Simulation summary

r2SCAN+rVV10 gives tetragonal KNaNi2Rh2AlSi3 in No. 99 a density of 4.77 g/cm³, an energy above competing phases of 134 meV/atom, a cohesive energy of 4.64 eV/atom and a states at Fermi level of 0.43 per eV per atom. HSEsol gives tetragonal PbAu8In7Se16 in No. 81 a density of 7.06 g/cm³ and an energy above competing phases of 29 meV/atom.